compound; case; theory; remark; isotropic ⁷⁵As hyperfine coupling a [MHz]; axial ⁷⁵As hyperfine coupling b (A∥ = a + 2b) [MHz]
cubic gallium arsenide; titanium replacing gallium (Ti_Ga), charge -1, spin 1, about Td symmetry, nucleus: As with 4 Ga at 2.44 to 2.45 Å, 6.21 Å from the atom with the most spin, mean of 12 alike; PBEsol on HSE06 geometries; "the isotropic part lacks core polarization; in a test radical the isotropic part was over 25% off the all-electron value"; 4.44; 0.27